At the r2SCAN with HSE06 band edges level, substitutional carbon on the phosphorus site in orthorhombic Au₂BaP₄ (Fddd) (in the growth that favours it most) shows a formation energy with Fermi level in mid gap of 2.08 eV.
According to r2SCAN, the tetragonal N₂NbTi (110) surface (P4/mmm) (outermost layer N2NbTi, subsurface N2NbTi) has a surface energy of 1.31 J/m².